Relaxed structures from a DFT study of S on O's site next to W on Hf's site in HfO2 (P21/c); on the O site with 3 Hf at a mean 2.08 Å

They can include metastable forms, forms that only their symmetry keeps from distorting, and reference structures, such as a clean host or a free molecule. Many lattices were held, and may come from another functional. Learned potentials proposed many of the starting structures, and made any amorphous part.

A supercell with the defect (47 Hf, 95 O, 1 S and 1 W atoms, net moment 2 μB), relaxed in HSE06:
144
Lattice="-4.2489 10.3633 -5.2169 4.2489 10.3633 5.2169 11.0918 -5.1816 -5.2374" pbc="T T T"
W 7.542 5.519 -8.928
O 6.045 6.584 -7.908
O 6.659 3.901 -7.762
O 6.654 9.058 -7.736
O 8.488 0.883 -7.054
O 8.387 6.018 -7.104
O 3.349 6.021 -7.03
O 8.469 11.234 -7.033
Hf 5.084 10.16 -6.761
Hf 5.07 4.966 -6.749
Hf 7.311 2.394 -6.331
Hf 2.223 7.562 -6.344
Hf 7.284 7.579 -6.313
O -1.038 8.386 -6.248
O 9.034 3.484 -6.099
O 3.942 8.621 -6.052
O 9.032 8.631 -6.065
O 9.006 -1.715 -6.05
O 3.91 3.449 -6.022
O 10.85 1.282 -5.37
O 0.694 6.357 -5.371
O 10.785 -3.914 -5.325
O 5.741 1.261 -5.344
O 5.735 6.432 -5.323
O 10.84 6.448 -5.348
O 0.64 11.619 -5.323
O 5.739 11.618 -5.345
O 10.873 11.633 -5.342
O 6.223 3.922 -5.127
O 1.182 9.053 -5.13
O 6.223 9.108 -5.115
O 8.047 1.74 -4.454
O 8.054 6.897 -4.455
O 2.935 6.895 -4.415
O 2.937 12.063 -4.417
O 8.047 12.088 -4.429
O -2.391 12.32 -4.303
Hf 9.736 -2.332 -4.155
Hf 9.77 2.815 -4.17
Hf -0.315 7.774 -4.229
Hf 9.764 7.996 -4.159
Hf 4.649 13.155 -4.154
Hf 9.767 13.196 -4.162
Hf 4.668 2.783 -4.142
Hf 4.647 7.983 -4.137
Hf -0.508 13.175 -4.115
S -1.447 9.856 -3.949
Hf 6.858 0.227 -3.705
Hf 11.985 0.232 -3.715
Hf 1.817 5.337 -3.692
Hf 6.869 5.398 -3.705
Hf 11.986 5.4 -3.701
Hf 1.734 10.563 -3.691
Hf 6.876 10.584 -3.701
Hf 11.988 10.589 -3.712
Hf 6.867 15.761 -3.714
O 8.585 -0.837 -3.432
O 3.516 4.297 -3.406
O 8.596 4.321 -3.445
O 3.471 9.49 -3.423
O 8.594 9.497 -3.43
O 3.48 14.668 -3.439
O 8.577 14.674 -3.422
O 5.299 1.326 -2.717
O 10.417 1.353 -2.749
O 0.24 6.452 -2.737
O 5.304 6.51 -2.719
O 10.416 6.528 -2.744
O 5.306 11.687 -2.728
O 10.429 11.731 -2.734
O 0.229 11.763 -2.675
O 5.307 16.874 -2.745
O 5.803 -1.332 -2.52
O 0.679 3.824 -2.495
O 5.804 3.839 -2.501
O 10.895 3.853 -2.518
O 0.657 8.992 -2.488
O 5.784 9.021 -2.504
O 10.9 9.045 -2.517
O 0.658 14.225 -2.496
O 5.784 14.191 -2.512
O 7.617 0.876 -1.825
O 2.514 6.02 -1.792
O 12.715 6.046 -1.815
O 7.613 6.053 -1.821
O 2.489 11.208 -1.799
O 7.614 11.226 -1.811
O 2.459 16.315 -1.788
O 2.471 0.822 -1.74
Hf 4.221 15.291 -1.562
Hf 4.198 -0.253 -1.487
Hf -0.895 4.963 -1.534
Hf 4.24 4.952 -1.513
Hf 9.327 4.963 -1.543
Hf 4.217 10.146 -1.535
Hf 9.333 10.147 -1.538
Hf -0.882 10.191 -1.504
Hf -0.89 15.351 -1.523
Hf 1.318 2.379 -1.059
Hf 6.433 2.362 -1.08
Hf 11.55 2.38 -1.099
Hf 1.343 7.55 -1.086
Hf 6.441 7.558 -1.082
Hf 11.538 7.559 -1.1
Hf 6.44 12.73 -1.081
Hf 1.334 12.751 -1.083
Hf 1.369 17.912 -1.106
O 3.054 3.42 -0.814
O 8.157 3.456 -0.815
O 13.262 3.457 -0.831
O 3.061 8.627 -0.81
O 8.161 8.637 -0.816
O 3.075 13.784 -0.819
O 4.876 6.431 -0.109
O 9.975 6.436 -0.136
O 4.875 11.604 -0.108
O 5.335 3.916 0.117
O 10.464 3.925 0.095
O 0.199 3.972 0.095
O 0.242 9.124 0.111
O 5.359 9.107 0.117
O 10.46 9.115 0.093
O 0.239 14.296 0.115
O 5.364 14.254 0.113
O 0.203 19.517 0.108
O 2.057 6.932 0.811
O 7.17 6.916 0.82
O 12.267 6.928 0.795
O 2.059 12.091 0.811
O 7.174 12.096 0.819
O 2.107 17.265 0.793
Hf 3.794 7.992 1.083
Hf 8.892 7.999 1.085
Hf 3.792 13.154 1.087
Hf 5.998 5.383 1.524
Hf 6.013 10.574 1.537
O 2.649 4.394 1.782
O 2.62 9.501 1.805
O 7.753 9.546 1.777
O 2.621 14.68 1.79
O 4.451 6.535 2.501
O 4.434 11.691 2.514
O 4.932 9.027 2.726
Hf 3.35 10.142 3.689
